Computed values

Interstitial H (2.2 Å into the orthorhombic Hf0.5Zr0.5O2 from the electrode's outer plane that the polarization points away from; nearest its centre are H at 0.0 Å, Zr at 1.9 Å and Zr at 2.1 Å) in a stack of orthorhombic Hf0.5Zr0.5O2 between TiN(111) electrodes with 5.6 more O per nm² was studied in PBEsol on r²SCAN geometries (remark: atoms' shifts narrowly missed their lab check; one small model of the interface; the oxide has a head-to-head domain wall), where its initial-state Zr 3d binding-energy shift caused by the defect (one atom 3.5 Å from the defect's centre, the higher in value of 2 sorts there) equals -0.03 eV, its initial-state Ti 2p binding-energy shift caused by the defect (one atom 3.6 Å from the defect's centre) equals 0.01 eV and its initial-state O 1s binding-energy shift caused by the defect (one atom 3.6 Å from the defect's centre) equals -0.14 eV.

Within PBEsol on HSE06 geometries, an O vacancy (charge 0; 1.8 Å into the orthorhombic Hf0.5Zr0.5O2 from the interface; nearest its centre are Zr at 1.8 Å, Hf at 2.0 Å and Zr at 2.2 Å) in a stack of layer of (100)-oriented o-Hf$_{0.5}$Zr$_{0.5}$O$_{2}$ with an amorphous SiO$_{2}$ underlayer (remark: atoms' shifts narrowly missed their lab check; one small model of the interface; the alloy is an ordered stand-in) is found to have an initial-state Zr 3d binding-energy shift caused by the defect (one atom 3.4 Å from the defect's centre) of 0.11 eV, an initial-state Hf 4f binding-energy shift caused by the defect (one atom 3.4 Å from the defect's centre) of -0.04 eV, an initial-state O 1s binding-energy shift caused by the defect (one atom 3.6 Å from the defect's centre) of 0.00 eV and an initial-state O 1s binding-energy shift caused by the defect (one atom 3.7 Å from the defect's centre) of 0.17 eV.